Calculated properties

Compound & Space group & Method & Remark & Electron effective mass [m0] \\
\hline
Li2ZnGeS2Se2 & C2 & DFT (LDA) & doubtful & 0.32 \\
Ga5As4P & Imm2 & DFT (PBEsol) & - & 0.04 \\
Sc4S3O5 & No. 8 & DFT (r2SCAN) & doubtful & 1.27 \\
MgPbSn2Te4 & P2/m & hybrid DFT (HSE06) & doubtful: the gap is so narrow that the bands may be inverted & 0.20 \\
ZnCd2MgSO3 & No. 6 & DFT (r2SCAN) & - & 0.21 \\
ZnCN2 & No. 166 & vdW-DF3-opt1 & - & 0.67 \\
Al2AgS3I & No. 8 & optB88-vdW & - & 0.25 \\
TiAuIn & F-43m & DFT (PBEsol) & - & 0.54 \\